- cubic TiRu₂In (space group Fm3̄m, no. 225): PBEsol calculated band gap 0.00 eV
- chalcostibite CuSbS₂, ε_biax = -0.8% in the (001) plane: HSE06 calculated band gap 1.75 eV; vs lab value: unstrained CuSbS2 (Pnma): band gap 1.5 eV
- Pd4Te (space group P-421c): HSE12 calculated band gap 0.00 eV
- tetragonal CuTa₂Sb₃ (space group P4̄m2, no. 115): r2SCAN calculated band gap 0.00 eV
- trigonal Mg₂CdZn₃O₆ (space group P3m1, no. 156): HSE06 calculated band gap 3.00 eV
- rhombohedral Cs₃Rb₂CuSb₂ (space group R3̄m, no. 166), [0001], [112̄0] shear strain component = +4.5%: rev-vdW-DF2 calculated band gap 0.79 eV
- tetragonal Fe₄CoGa (space group P4/mmm, no. 123): LDA calculated band gap 0.00 eV
- tetragonal CrFePt₂ (space group I4̄m2, no. 119): PBEsol+SOC calculated band gap 0.00 eV
- K2PdSe2 (space group Immm): HSE06 calculated band gap 1.64 eV
- rhombohedral Zr₄Pt₃NiGe₄ (space group R3m, no. 160): r2SCAN0 calculated band gap 1.92 eV
- trigonal ordered Ga₀.₇₅Al₀.₂₅P₀.₂₅As₀.₇₅ (space group P3m1, no. 156), ε_biax = +1% in the (0001) plane: AM05 calculated band gap 0.72 eV
- YPd4Ag (space group F-43m): HISS calculated band gap 0.00 eV
- orthorhombic ScMoN₃ (space group Pmc2₁, no. 26): r2SCANh calculated band gap 1.73 eV
- orthorhombic Rb₂Mg₃SiAs₄ (space group C222, no. 21): r2SCAN+rVV10 calculated band gap 1.33 eV
- GaAlS2Se (space group Cm), -1.2% uniaxial strain along [010]: GW (G₀W₀@HSE06) calculated band gap 3.61 eV
- HfO2 (space group Pca21), -4.5% uniaxial strain along [001]: r2SCAN0 calculated band gap 7.22 eV; vs lab value: unstrained HfO2 (monoclinic, P21/c): band gap 5.7 eV